Computed values

Cd5HgS3Se3 in Cm / r2SCAN meta-GGA / volumetric mass density 5.559 g/cm³ / mean NN distance 2.579 Å / lattice parameter a 15.73 Å / unit-cell parameter b 4.262 Å / unit cell dimension c 10.12 Å / β angle of the conventional unit cell 105.3 °